Calculated properties

1. orthorhombic Tl₂SnO₃ in No. 62: AMSET (on r²SCAN's bands) μ_n (photodiode) 59.5 cm²/Vs, hole drift mobility in the photodiode 13.2 cm²/Vs
2. orthorhombic PrPd₂Sn₄ in No. 63, (510) surface plane: r²SCAN+rVV10 surface energy per unit area 1.08 J/m2